Simulation summary

crystal	system	functional	remark	result
Sc adatom on Al-terminated L12 Al3Sc(210)	unreconstructed surface, lowest-energy termination	GGA-PBEsol	the same calculation in r2SCAN missed its lab check on pure metals' adatoms; uses lower magnetic states in which it wasn't relaxed; this ideal face wouldn't be stable in equilibrium	migration barrier parallel to [001] 0.81 eV
the reaction Ru(C2H5)(CO)* → Ru(C2H5)* + CO* on Ru(10-11)	-	optB88-vdW//rev-vdW-DF2	this method puts whole depositions too far uphill	reaction energy with each species adsorbed separately -0.36 eV
amorphous SiO2 with 4.1 OH per nm², carrying the product of O-H* + MoO2Br2 → O-MoO2Br* + HBr	reaction MoO2Br* + H2 → MoHOBr(OH)*, 1.45 nm² cell	rev-vdW-DF2//r2SCAN+rVV10	not checked against measurements; one patch of a glass that a learned potential made; the slab has a lower form	reaction energy from the separated reactants to the adsorbed products 0.07 eV
tetragonal (P42/nmc) ZrO₂ co-doped with La on 3.12% and Y on 3.12% of the cation sites, with compensating vacancies on 1.56% of the O sites	0 GPa, Zr₃₀LaYO₆₃ quasirandom supercell, single configuration	HSE06	not checked against measurements	⟨ε_∞⟩ 4.67
beta-Si₃N₄ (0001) surface, 6.0 NH₂/nm² + 6.0 NH/nm²	reaction N-Si(SiCl3)Cl2* + H → N-Si(SiCl3)Cl* + HCl (ligand's removal by a hydrogen atom; following N-H* + Si2Cl6 → N-Si(SiCl3)Cl2* + HCl; the grafted Si is bonded to one NH of the surface; SiCl3 = trichlorosilyl), 1.50 nm² slab cell	transition-state theory on ωB97M-V//r2SCAN+rVV10 with a CCSD(T) cluster correction	not checked against measurements	log10 of the reaction rate per free site in s⁻¹ from the gas at 1 Torr and 100 °C -6.0; log10 of the reaction rate per free site in s⁻¹ from the gas at 1 Torr and 200 °C -3.6; log10 of the reaction rate per free site in s⁻¹ from the gas at 1 Torr and 300 °C -2.0; log10 of the reaction rate per free site in s⁻¹ from the gas at 1 Torr and 400 °C -0.9
pristine surface of amorphous InGaZnO₄	C atom (in CH3AlCl; bonded to 3 H and Al) of reacted AlMe2Cl (split into CH3AlCl (on O) and CH3 (on O)), θ = 0.86 nm⁻²	HSE06 ΔSCF on r2SCAN+rVV10 geometries	its lab check passed, but had no case like this; one small patch, and a learned potential made the glass; other products may be lower	BE(C 1s) relative to E_vac of the surface prior to adsorption (single-line experimental calibration) 289.48 eV
Mg substituting for Al at the Σ3 (112)[1-10] symmetric tilt grain boundary in CsCl-type RuAl	one solute atom per 0.87 nm²	r²SCAN	not checked against measurements; the host has moments that may be an artifact	energy change on moving the solute from a substitutional site in bulk RuAl to the most stable segregation site -0.34 eV
amorphous InGaO_x (In/Ga = 1/1)	In atom (bonded to 5 O; 3.44 Å from the defect) at an O vacancy holding one H (charge -1; as H on metal; the missing O was bonded to 3 In; nearest metals In at 1.7 Å, In at 1.9 Å, In at 2.4 Å, Ga at 3.4 Å and In at 3.4 Å)	r²SCAN	such values missed their lab check, which had only other elements; a learned potential made the glass; metals trap two of the electrons, and in HSE06 such forms are almost never as stable as charge +1	nuclear quadrupole interaction constant C_Q(¹¹⁵In) 325 MHz; EFG asymmetry parameter η 0.61
isolated slab with 6 metal-atom layers built from bulk ferroelectric Pca21 HfO₂ in the (001) orientation	polar axis [001], coverage of 2 H₂O per 26 Å² on each face, with 1 H⁺ per 26 Å² shifted from the positive face to the negative face	r2SCAN+rVV10	not checked against measurements	d_1,2 (cation layers numbered from the P+ surface) 2.515 Å; d_2,3 (cation layers numbered from the P+ surface) 2.507 Å; d_3,4 (cation layers numbered from the P+ surface) 2.514 Å; d_4,5 (cation layers numbered from the P+ surface) 2.521 Å; d_5,6 (cation layers numbered from the P+ surface) 2.506 Å
interstitial N at the coincidence interface of NiAl(110) with bcc Ta(110)	0.70 nm² of interface per solute atom, supercell with 2:3 surface cells, rotation angle 0°, in-plane strains in Ta of 0.1% and 0.1%	r²SCAN	not checked against measurements; an idealized interface, with no sites tried inside the Ta; the conductor would break within itself first	free-surface segregation energy from an interstitial site in bulk NiAl (negative if bound) (solute on the Ta fracture surface) -4.72 eV
chlorine-terminated Si(001)-2×1 surface	reaction GeH4(g) + Cl* → H* + GeH3Cl(g) (exchange with a surface group; the two bonds swap partners) at a surface Ge atom next to Ge, 2.36 nm² slab cell	rev-vdW-DF2//r2SCAN+rVV10	not checked against measurements	E_a (relative to the adsorbed state) 1.30 eV; transition-state energy relative to the separated reactants 1.17 eV; reverse barrier height with respect to the products in their adsorbed state 1.07 eV; overall reaction barrier, maximum energy rise from any state to a subsequent state, including product desorption 1.30 eV
exchange reaction WOCl₄(g) + Al(CH₃)₃(g) → WO(CH₃)Cl₃(g) + Al(CH₃)₂Cl(g)	-	transition-state theory with Eckart tunneling on r2SCAN-D4//ωB97X-D3(BJ)	not checked against measurements; overstated, as the saddle lies below the reactants	decadic logarithm of the reaction rate constant in cm³ per molecule per second at 100 °C in the high-pressure limit -12.1; decadic logarithm of the reaction rate constant in cm³ per molecule per second at 200 °C in the high-pressure limit -12.7; decadic logarithm of the reaction rate constant in cm³ per molecule per second at 300 °C in the high-pressure limit -13.1; decadic logarithm of the reaction rate constant in cm³ per molecule per second at 400 °C in the high-pressure limit -13.4
carbon-bridged OSG (SiCOH) with bridging CH₂:O = 1:3 (model Si₃₂C₁₆O₄₈H₃₂)	reaction Si-C + H2 → Si-H + H-C of one molecule with one Si-C bond, 3 typical bonds, averaged	r2SCAN+rVV10	this method missed its lab check on reaction energies; the glass is a bond-switching model	energy of reaction from the separated gas molecule and glass, negative when energetically favored 0.54 eV
perovskite-structured KTaO₃	stress-free, space group Pm-3m	r2SCAN+rVV10	not checked against measurements	fractional contribution of oxygen to the valence band edge 1; Ta contribution to the conduction band minimum 0.94
ZrO₂ (polar orthorhombic Pca2₁) doped with Be on 9.38% of the cation sublattice and charge-balanced by vacancies on 4.69% of O sites	0 GPa, Zr₂₉Be₃O₆₁ quasirandom supercell, single configuration, single domain, 1-axis on the long axis, 3-axis on the polarization vector as defined from cubic fluorite	GGA-PBEsol	not checked against measurements; a more distorted form of the stress-free polar phase is lower	piezoelectric charge constant d33 0.2 pm/V; piezoelectric charge constant d31 0.3 pm/V; piezoelectric charge constant d32 -1.4 pm/V; piezoelectric charge constant d15 1.6 pm/V; piezoelectric charge constant d24 10.2 pm/V; d33,f piezo coefficient of a clamped thin film (c-axis direction) -0.15 pm/V
amorphous InZnO_x (In/Zn = 1/2)	O atom (bonded to 1 In and 3 Zn at 1.89 to 2.20 Å), defect-free quenched configuration #2	HSE06 on r2SCAN geometries	such values missed their lab check; a learned potential made the glass	NQCC C_Q for ¹⁷O -2.34 MHz